DFT results

crystal & space group & method & result \\
\hline
C$_{12}$H$_{12}$Cu$_{3}$N$_{8}$ & P-1 & r²SCAN+rVV10 & effective electron mass at 19° to the ab-plane normal 37 m_0 \\
Gd$_{6}$OsO$_{12}$ & R-3 & DFT (r2SCAN) & electron effective mass in the ab plane 9.8 m_0; electron effective mass along the c axis 5.7 m_0 \\
C$_{11}$H$_{9}$NO$_{4}$ & P-1 & r²SCAN+rVV10 & effective mass m$_{n}$* for electrons 18° away from [1−11] 1.4 m_0; effective mass m$_{n}$* for electrons 22° away from [11−1] 3.5 m_0; effective mass m$_{n}$* for electrons 5° away from [1−1−1] 28 m_0 \\
CaHf$_{2}$TeO$_{8}$ & Cmmm & DFT (r2SCAN) & m$_{e}$* along a 0.40 m_0; electron effective mass m$_{e}$* along the b direction 0.66 m_0; electron effective mass along the c axis 10 m_0 \\